DFT results

Calculations on SnGe4S2Te3 (Cm) with TASK yield a calculated largest energy gap near the Fermi level of 0.441 eV and a calculated highest occupied to lowest unoccupied eigenvalue gap of 0.441 eV.
Calculations on the (10-10) face of hexagonal palladium monotelluride (3.6-Å-thick slab) with HSE06 yield a vacuum work function of 4.91 eV.